First-principles data

* titanium aluminide (101)/hexagonal molybdenum ditelluride (0001) interface: r²SCAN+rVV10 shortest distance across 2.77 Å, interface dipole 0.20 eV